Simulation summary

## rhombohedral ordered Mg₀.₂₅Cd₀.₇₅Br₂ (space group R3̄m)
HSE06 results
calculated bandgap: 4.2 eV

## La4NiPt2 (space group C2/m)
r2SCAN results
calculated bandgap: 0.0 eV